Simulation summary

5-atom Al cluster supported on α-cristobalite SiO$_2$(101) with a single-silanol density of 4.9 nm⁻², lowest-energy structure found, unreacted with the surface by rev-vdW-DF2 (remark: the same calculation in r2SCAN+rVV10 missed its lab check; rests on an intact structure that is metastable against reacting with the surface) -> binding energy per atom against isolated adatoms (positive if bound) 1.21 eV, energy per atom relative to the bulk metal 1.44 eV, binding energy per atom against free atoms (positive if bound) 1.91 eV, energy to split into adsorbed clusters of 3 and 2 atoms 2.46 eV
Ti3 cluster on Al(111), lowest-energy structure found, unreacted with the surface by r2SCAN+rVV10 (remark: this method missed its lab check; its magnetic state differs between methods) -> binding energy per atom against isolated adatoms (positive if bound) 0.84 eV, energy to detach one atom as an isolated adatom 1.63 eV, energy per atom relative to the bulk metal 1.08 eV, binding energy per atom against free atoms (positive if bound) 3.79 eV
Au_5 on clean distorted-cubic TaN(100), lowest-energy structure found, unreacted with the surface by RPBE (remark: the same calculation in r2SCAN+rVV10 missed its lab check; the thin slab's layers came apart, and that gain counts as binding; a larger cell may hold a lower, longer shape; a cluster reacted with the surface in this method; a soft, vacancy-free slab, unlike the real crystal) -> binding energy per atom against isolated adatoms (positive if bound) 0.25 eV, energy to detach one atom as an isolated adatom 0.72 eV, energy per atom relative to the bulk metal -0.13 eV, binding energy per atom against free atoms (positive if bound) 2.59 eV, energy to split into adsorbed clusters of 3 and 2 atoms 0.94 eV
cluster of 5 Ru atoms on a MoS$_2$ monolayer, lowest-energy structure found, unreacted with the surface by rev-vdW-DF2 (remark: the same calculation in r2SCAN+rVV10 missed its lab check) -> binding energy per atom against isolated adatoms (positive if bound) 1.34 eV, energy to detach one atom as an isolated adatom 1.60 eV, energy per atom relative to the bulk metal 2.63 eV, binding energy per atom against free atoms (positive if bound) 4.53 eV
a 3-atom Ru cluster on bare MgO(100), lowest form found, unreacted with the surface by DFT (PBEsol) (remark: the same calculation in r2SCAN+rVV10 missed its lab check) -> binding energy per atom against isolated adatoms (positive if bound) 2.14 eV, energy to detach one atom as an isolated adatom 3.30 eV, energy per atom relative to the bulk metal 3.95 eV, binding energy per atom against free atoms (positive if bound) 3.82 eV
a 4-atom Cu cluster on Ge(100)-(2×1), with one H on each dimer atom, lowest form found, unreacted with the surface by r2SCAN+rVV10 (remark: this method missed its lab check; an atom lies within the surface; may include a change of the surface itself; includes the cost of raising sunken adatoms to the surface; rests on an intact structure that is metastable against reacting with the surface; the flat form isn't level) -> binding energy per atom against isolated adatoms (positive if bound) 0.73 eV, energy to detach one atom as an isolated adatom 1.11 eV
Rh5 cluster on Mo(110), lowest-energy structure found, unreacted with the surface by RPBE (remark: the same calculation in r2SCAN+rVV10 missed its lab check) -> binding energy per atom against isolated adatoms (positive if bound) 0.11 eV, energy to detach one atom as an isolated adatom 0.20 eV, energy per atom relative to the bulk metal -0.57 eV, binding energy per atom against free atoms (positive if bound) 5.55 eV, energy to split into adsorbed clusters of 3 and 2 atoms 0.39 eV
Au5 cluster on Ti(0001), lowest-energy structure found, unreacted with the surface by DFT (PBEsol) (remark: the same calculation in r2SCAN+rVV10 missed its lab check; the program warned about an electronic state; the slab's magnetism may be an artefact) -> binding energy per atom against isolated adatoms (positive if bound) -0.03 eV, energy to detach one atom as an isolated adatom -0.06 eV, energy per atom relative to the bulk metal -0.93 eV, binding energy per atom against free atoms (positive if bound) 4.67 eV, energy to split into adsorbed clusters of 3 and 2 atoms -0.04 eV
Ir3 cluster adsorbed on clean InP(110), best structure found, including reacted configurations by rev-vdW-DF2 (remark: the same calculation in r2SCAN+rVV10 missed its lab check; an atom lies within the surface; may include a change of the surface itself; it reacts with the surface, and a lower structure may well be missing) -> binding energy per atom against isolated adatoms (positive if bound) 1.50 eV
a 4-atom Ag cluster on Ir(111), lowest form found, unreacted with the surface by r2SCAN+rVV10 (remark: this method missed its lab check) -> binding energy per atom against isolated adatoms (positive if bound) 0.13 eV, energy to detach one atom as an isolated adatom 0.20 eV, energy per atom relative to the bulk metal 0.08 eV, binding energy per atom against free atoms (positive if bound) 3.09 eV, energy to split into adsorbed clusters of 2 and 2 atoms 0.35 eV
Cu ad-cluster of 2 atoms on Cu(100), lowest-energy structure found, unreacted with the surface by RPBE (remark: the same calculation in r2SCAN+rVV10 missed its lab check) -> binding energy per atom against isolated adatoms (positive if bound) 0.15 eV, energy to detach one atom as an isolated adatom 0.29 eV, energy per atom relative to the bulk metal 0.40 eV, binding energy per atom against free atoms (positive if bound) 2.64 eV
adsorbed Co3 cluster on Si$_{0.5}$Ge$_{0.5}$(100)-(2×1) with the dangling bond of each surface dimer atom saturated by one H, best structure found, including reacted configurations by DFT (PBEsol) (remark: the same calculation in r2SCAN+rVV10 missed its lab check; an atom lies within the surface; includes the cost of raising sunken adatoms to the surface; it reacts with the surface, and a lower structure may well be missing; its magnetic state differs between methods) -> binding energy per atom against isolated adatoms (positive if bound) 0.38 eV
supported Cu_3 cluster on Ru(0001) with a quarter-monolayer (2×2) adlayer of hcp-site O, lowest-energy structure found, unreacted with the surface by DFT (PBEsol) (remark: the same calculation in r2SCAN+rVV10 missed its lab check) -> binding energy per atom against isolated adatoms (positive if bound) 0.29 eV, energy to detach one atom as an isolated adatom 0.60 eV, energy per atom relative to the bulk metal 0.63 eV, binding energy per atom against free atoms (positive if bound) 3.45 eV
a 5-atom W cluster on bare GaN(10-10), lowest form found, unreacted with the surface by DFT (PBEsol) (remark: the same calculation in r2SCAN+rVV10 missed its lab check; a larger cell may hold a lower, longer shape; rests on an intact structure that is metastable against reacting with the surface) -> binding energy per atom against isolated adatoms (positive if bound) 1.52 eV, energy to detach one atom as an isolated adatom 2.34 eV, energy per atom relative to the bulk metal 2.69 eV, binding energy per atom against free atoms (positive if bound) 6.45 eV, energy to split into adsorbed clusters of 3 and 2 atoms 2.95 eV
Rh cluster of 2 atoms on the Si(111) surface, each top Si site bearing a single CH$_3$, lowest-energy structure found, unreacted with the surface by rev-vdW-DF2 (remark: the same calculation in r2SCAN+rVV10 missed its lab check; may include a change of the surface itself; an atom lies within the surface; includes the cost of raising sunken adatoms to the surface; rests on an intact structure that is metastable against reacting with the surface) -> binding energy per atom against isolated adatoms (positive if bound) -2.42 eV, energy to detach one atom as an isolated adatom -4.83 eV
a 6-atom Pt cluster on bare TiN(100), lowest form found, unreacted with the surface by DFT (PBEsol) (remark: the same calculation in r2SCAN+rVV10 missed its lab check; a larger cell may hold a lower, longer shape) -> binding energy per atom against isolated adatoms (positive if bound) 1.06 eV, energy to detach one atom as an isolated adatom 1.79 eV, energy per atom relative to the bulk metal 1.03 eV, energy to split into adsorbed clusters of 4 and 2 atoms 1.78 eV, energy to split into adsorbed clusters of 3 and 3 atoms 1.40 eV